bare Mo(110), reaction [C5H7O2]* + Mo(NtBu)2(NMe2)2 → NMe2* + [C5H7O2]Mo(NtBu)2(NMe2)* (Mo(NtBu)2(NMe2)2 = bis(tert-butylimido)bis(dimethylamido)molybdenum) at a full inhibitor layer of acetylacetone (enol) (bound by Hacac → C5H7O2* + ½ H2; 3.3 per nm²), 1.54 nm² cell, gas at 10 Pa; transition-state theory on optB88-vdW//r2SCAN+rVV10 (remark: not checked against measurements; from a constrained structure, not a true saddle; with estimated vibrations); Arrhenius activation energy referenced to the adsorbed state at 250 °C 4.51 eV; decadic logarithm of the rate coefficient in s⁻¹ for reaction out of the adsorbed state at 250 °C -33.9; decadic logarithm of the reaction probability per incident molecule at 250 °C -45.1
clean Ru(0001) surface, reaction RuCpEt(CO)2 → C9H9O2Ru* + H* (by C-H scission; RuCpEt(CO)2 = dicarbonyl(cyclopentadienyl)(ethyl)ruthenium) at a full inhibitor layer of acetic acid (bound by AcOH → C2H3O2* + ½ H2; 7.6 per nm²), less one molecule per cell,, 1.57 nm² cell, gas at 10 Pa; transition-state theory on r2SCAN+rVV10 (remark: not checked against measurements; with estimated vibrations); Arrhenius activation energy referenced to the adsorbed state at 250 °C 0.97 eV; log10 of the prefactor of the reaction from the adsorbed state in s⁻¹ at 250 °C 11.0; decadic logarithm of the rate coefficient in s⁻¹ for reaction out of the adsorbed state at 250 °C 1.7; decadic logarithm of the reaction probability per incident molecule at 250 °C -12.4
hydroxylated m-ZrO2(-111) surface (4.5 bridging OH/nm²), reaction [C4H12NSi]* + Ru(EtCp)2 → EtCp* + [C4H12NSi]Ru(EtCp)* (Ru(EtCp)2 = bis(ethylcyclopentadienyl)ruthenium) at a full inhibitor layer of bis(dimethylamino)dimethylsilane (bound by SiMe2(NMe2)2 + H* → SiC4H12N* + C2H7N; 2.3 per nm²), 1.33 nm² cell, gas at 10 Pa; transition-state theory on r2SCAN+rVV10 (remark: not checked against measurements; from a constrained structure, not a true saddle; the reference layer relaxed to a lower form; with estimated vibrations); Arrhenius activation energy referenced to the adsorbed state at 250 °C 5.64 eV; log10 of the prefactor of the reaction from the adsorbed state in s⁻¹ at 250 °C 12.5; decadic logarithm of the rate coefficient in s⁻¹ for reaction out of the adsorbed state at 250 °C -41.9; decadic logarithm of the reaction probability per incident molecule at 250 °C -55.6
Cl-terminated Si(100)-(2×1), one Cl per surface dimer atom, reaction BCl3 → BCl2* + Cl* (opening one of the surface's Si-Si bonds), 1.18 nm² cell, gas at 10 Pa; transition-state theory on optB88-vdW//r2SCAN+rVV10 (remark: r2SCAN+rVV10 missed its lab check on sticking probabilities); Arrhenius activation energy referenced to the adsorbed state at 250 °C 2.75 eV; decadic logarithm of the rate coefficient in s⁻¹ for reaction out of the adsorbed state at 250 °C -15.8; log10(k_rev/s⁻¹) at 250 °C 2.9; log₁₀ of the forward reaction rate per surface site (s⁻¹) at 250 °C, back reaction ignored -24.6